First-principles data

Crystal & Space group & Case & Functional & Result \\
\hline
BiTlSeTe & R3m & (0001) in-plane biaxial strain of -3%, no out-of-plane cell relaxation & PET-MAD-S 1.6 (machine-learned potential) & energy relative to the unstrained cell 14.49 meV/atom; mean in-plane stress, positive in tension -2.471 GPa \\
PtSnS2Se2 & Pm & -2.4% axial strain in the [010] direction & PBE+D3(BJ) & energy relative to the unstrained cell 4.722 meV/atom; uniaxial stress, positive in tension -2.938 GPa \\
orthorhombic MgSiN2 & Pna2_1 & biaxially strained by -1% in the (100) plane & SevenNet-0+D3(BJ) (machine-learned potential) & energy relative to the unstrained cell 2.227 meV/atom; mean in-plane stress, positive in tension -3.390 GPa \\
W3GeSi5 & Cm & biaxially strained by -3% in the (010) plane & PET-OMat-S (machine-learned potential) & energy relative to the unstrained cell 44.34 meV/atom; mean in-plane stress, positive in tension -18.45 GPa \\